DFT results

[transition-state theory on ωB97M-V//r²SCAN+rVV10] amorphous SiO2 with 4.1 OH per nm², reaction O-H* + MoO2Br2 → O-MoO2Br* + HBr at a full inhibitor layer of (dimethylamino)trimethylsilane (bound by SiMe3(NMe2) + H* → SiC3H9* + C2H7N; 2.8 per nm²), less one molecule per cell,, 1.45 nm² cell, gas at 10 Pa (remark: not checked against measurements; one patch of a glass that a learned potential made; the slab has a lower form; with estimated vibrations): E_a(from adsorbed state, 400 °C) in the Arrhenius rate law = 0.76 eV, log10(k/s⁻¹) from the adsorbed state at 400 °C = 7.0, decadic logarithm of the reverse reaction rate constant, k in s⁻¹, at 400 °C = 8.2, Arrhenius desorption energy E_des of the gaseous product, T = 400 °C = 0.25 eV, log10 of the desorption rate constant of the gaseous product in s⁻¹ at 400 °C = 12.8, log10 γ (γ = reaction probability per collision) at 400 °C = -6.8